HSE06 predicts that a boron-for-oxygen substitution (B_O) in tausonite (SrTiO3) has a highest stable charge q of 5 e and a lowest thermodynamically stable charge state of 0.00 e. r2SCAN with HSE06 band edges gives interstitial B in HfO2 in Pca21 (remark: a lower state may be missing) a highest stable charge q of 3 e and a lowest thermodynamically stable charge state of -1 e. r2SCAN+rVV10 with HSE06 band edges predicts that silver in an interstitial position (Ag_i) in InP (remark: a lower state may be missing) has a highest stable charge q of 1 e and a lowest thermodynamically stable charge state of 0.00 e. DD-RSH-CAM predicts that Nb on Si's site in diamond cubic Si in Fd-3m has a highest stable charge q of 1 e and a lowest thermodynamically stable charge state of -1 e. HSE06 predicts that boron in an interstitial position (B_i) in MgAl2O4 spinel in No. 227 (remark: a lower state may be missing; this method missed its lab check) has a highest stable charge q of 3 e. HSE06 gives interstitial Ta in 2H-WSe2 in P63/mmc (remark: a lower state may be missing; a further charge may be stable; this method missed its lab check) a highest stable charge q of 2 e. DD-RSH-CAM gives a chromium-for-tantalum substitution (Cr_Ta) in anosovite-type Ta3N5 (on the 8f site with 6 N neighbours at a mean 2.09 Å) (remark: this method missed its lab check) a highest stable charge q of 1 e and a lowest thermodynamically stable charge state of -2 e. DD-RSH-CAM gives carbon in an interstitial position (C_i) in alpha-GeTe in No. 160 (remark: a lower state may be missing; this method missed its lab check) a highest stable charge q of 0.00 e and a lowest thermodynamically stable charge state of -2 e. HSE06 predicts that nitrogen in an interstitial position (N_i) in cubic CeO2 (remark: a lower state may be missing; a further charge may be stable; this method missed its lab check) has a highest stable charge q of 3 e and a lowest thermodynamically stable charge state of -1 e. HSE06 gives arsenic in an interstitial position (As_i) in corundum (Al2O3) (remark: a lower state may be missing; the guest may have taken a host atom's site; this method missed its lab check) a highest stable charge q of 5 e and a lowest thermodynamically stable charge state of -3 e. r2SCAN with HSE06 band edges predicts that a selenium-for-arsenic substitution (Se_As) in CuAu-I Ga0.5Al0.5As (an ordered alloy) (remark: this method missed its lab check) has a highest stable charge q of 1 e and a lowest thermodynamically stable charge state of 0.00 e. HSE06 gives a silicon-for-tungsten substitution (Si_W) in tungstenite (WS2) in No. 194 a highest stable charge q of 0.00 e and a lowest thermodynamically stable charge state of -2 e. r2SCAN with HSE06 band edges gives nitrogen in an interstitial position (N_i) in ordered Ge0.25Si0.75 in No. 115 (an ordered alloy) (remark: a lower state may be missing; this method missed its lab check) a highest stable charge q of 1 e and a lowest thermodynamically stable charge state of -1 e. HSE06 predicts that manganese in an interstitial position (Mn_i) in GaAs (remark: a lower state may be missing; a further charge may be stable; this method missed its lab check) has a highest stable charge q of 2 e and a lowest thermodynamically stable charge state of 0.00 e. r2SCAN+rVV10 with HSE06 band edges gives fluorine in an interstitial position (F_i) in 2H-MoSe2 (remark: a lower state may be missing) a highest stable charge q of 0.00 e and a lowest thermodynamically stable charge state of -1 e. r2SCAN with HSE06 band edges predicts that P on O's site in α-quartz GeO2 in P3121 (remark: a further charge may be stable; this method missed its lab check) has a highest stable charge q of 5 e and a lowest thermodynamically stable charge state of -1 e.